amorphous InGaZnO4 (cooled at 3 K/ps), O atom (bonded to 2 In and 1 Zn; 2.96 Å from the defect) at an O vacancy (charge +2; the missing O was bonded to 1 In and 2 Ga; nearest metals Ga at 2.4 Å, Zn at 2.7 Å, Ga at 2.7 Å, In at 2.8 Å and Zn at 2.8 Å) | LAK on r2SCAN geometries (remark: such values missed their lab check; a learned potential made the glass) | ¹⁷O quadrupolar coupling constant C_Q 5.46 MHz